DFT results

We ran r2SCAN on an O atom (bonded to 2 In and 1 Zn; 2.55 Å from the defect) at interstitial H (charge -1; as a hydroxyl; nearest metals Zn at 2.4 Å, In at 2.7 Å, In at 2.8 Å, Zn at 2.9 Å and In at 2.9 Å) in amorphous InGaZnO4 with a low mass density of 4.75 g cm⁻³ (remark: not checked against measurements; a learned potential made the glass; metals trap two of the electrons, and in HSE06 such forms are almost never as stable as charge +1; includes a lasting rearrangement of the glass; without the cell's charged background, about 0.2 eV higher per unit of positive charge; with the core hole its sign may differ) and found that its O 1s XPS binding energy shift (initial-state approximation) referenced to the mean of all O sites in the defect-free film is -0.05 eV and its initial-state chemical shift of the O 1s XPS binding energy from the same atom's defect-free value is 0.68 eV.